Simulation summary

Sr₃SbBO₃ in P6₃/mmc, No. 194 was studied in DFT-r2SCAN, where its heat of formation equals -2.59 eV per atom.
spinel Y₂CdSe₄ was studied in DFT-HSE06, where its heat of formation equals -1.75 eV per atom.
Pt₂Si₃ in P6₃/mmc, No. 194 was studied in DFT-r2SCAN, where its heat of formation equals -0.54 eV per atom.
When InP (F-43m) is measured, the formation enthalpy is -88.7 kJ/mol (298 K). WZ indium phosphide was studied in HSE06+D3, where its heat of formation equals -0.29 eV per atom.
Zr₂CoCuGe₂ in P2₁/m, No. 11 was studied in DFT-r2SCAN, where its heat of formation equals -0.66 eV per atom.
Experiment gives CaTe (Fm-3m) a formation enthalpy of -63 kcal/mol. rock-salt CaTe in Fm-3m was studied in HSEsol, where its heat of formation equals -1.86 eV per atom.
Within DFT-r2SCAN, Na₂TlGdCl₆ in P2₁, No. 4 is found to have a heat of formation of -2.12 eV per atom.
Within r2SCAN+rVV10, CuCd₁₆Zn₁₆Te₃₂ in I-4m2, No. 119 (nonmagnetic calculation) is found to have a heat of formation of -0.47 eV per atom.
TiNb2 in Cmcm was studied in DFT-PBEsol, where its heat of formation equals 0.04 eV per atom.
Sc₂CoZn in P4/mmm, No. 123 was studied in DFT-r2SCAN, where its heat of formation equals -0.38 eV per atom.
Within DFT-r2SCAN, FeAlSi in Cmcm, No. 63 (nonmagnetic calculation) is found to have a heat of formation of -0.25 eV per atom.
As measured, Ca3V2O8 (R3c) has a formation enthalpy of -3782.5 kJ/mol (298 K). calcium orthovanadate in R-3m, No. 166 was studied in DFT-r2SCAN, where its heat of formation equals -3.04 eV per atom.
Within DFT-r2SCAN, CaDy₂Te₄ in C2/m, No. 12 is found to have a heat of formation of -1.76 eV per atom.
Pt₃VC₃₂S₁₆F₄₈ in P-1, No. 2 was studied in r2SCAN+D4, where its heat of formation equals -1.10 eV per atom.
As measured, BeAl2O4 (Pnma) has a formation enthalpy of -2299 kJ/mol (orthorhombic). chrysoberyl (beryllium aluminate) was studied in r2SCAN+U, where its heat of formation equals -3.32 eV per atom.
Within DFT-r2SCAN, Fe5Ni in Cmmm is found to have a heat of formation of -0.04 eV per atom.